Simulation summary

Crystal  Symmetry  Case  experiment  Functional  Remark  Result
sudburyite (PdSb)  P63/mmc  -  -  GGA-PBEsol  -  electronic DOS in a window of about ±0.2 eV centered on the Fermi energy 0.429 states/eV per atom; Fermi velocity averaged over the Fermi surface 8.230 10⁵ m/s
BiMgK  -  thin (100)-oriented layer, about 7 Å thick (on the ordered crystal's own axes)  -  HSE  -  E_vac − E_CBM 3.07 eV
A-type Y2O3  P-3m1  (0001) facet, 5.9 Å film  Y2O3 (Ia-3): electron affinity = 1.84 eV  GGA-PBE  -  E_vac − E_CBM 2.50 eV
InScCs2F6  Fm-3m  -  -  DFT-LDA  doubtful: it includes the strain energy of another functional's geometry  heat of formation -3.25 eV/atom
SrH4O3  Pmc21  sheet, 1 layer  -  PBE+D3(BJ)  -  heat of formation -1.56 eV/atom
ZrSiC2  P63mc  -  -  HSE06@PBE  -  computed Eg 1.60 eV
BeLiAs  -  thin (100)-oriented layer, about 9 Å thick (on the ordered crystal's own axes)  -  GGA-PBE  -  lattice parameter a 3.753 Å; unit-cell edge length b 6.217 Å; mean nearest-neighbour distance 2.376 Å; height difference Δz between the highest and lowest atoms 7.715 Å
GaZr2  I4/mcm  neutral interstitial O, 24-atom cell  -  GGA-PBEsol  -  electronic DOS in a window of about ±0.4 eV centered on the Fermi energy 0.844 states/eV per atom
B20 AlPt  P213  (001) facet, 4.9 Å film  -  r²SCAN  -  E_vac − EF 4.78 eV
NbTaN2  P-6m2  (11-20) facet, 4.4 Å film  -  GGA-PBE  doubtful: it includes the strain energy of another functional's geometry  surface energy γ 2.82 J/m^2
beta-Co  -  (111) facet, 4.0 Å film  Co (Fm-3m): mean surface energy = 1.95 J/m² (solid at melting point)  WC  doubtful: it includes the strain energy of another functional's geometry  surface energy γ 2.39 J/m^2
GaIn3Se4  Cm  isolated sheet, 2 layers  -  HSE06@PBE  -  computed direct band gap 1.747 eV